Computed values

When the band of the bend of OH bonded to Si (mixed with the motion of the slab's own bonds; Si-O stretch of OH bonded to Si; the lower in wavenumber of 2 such; 2 modes per cell) at the reacting site after the step O-H* + HfCl4 → O-HfCl3* + HCl on Q³ α-cristobalite SiO2(101) surface (4.9 SiOH nm⁻²) (1.6 nm² surface cell) is calculated with GGA-PBEsol (remark: not checked against measurements; the product may have lower forms; less sure, as it couples to atoms that were held), the infrared intensity (per cell, field normal to the surface) is 110 km/mol.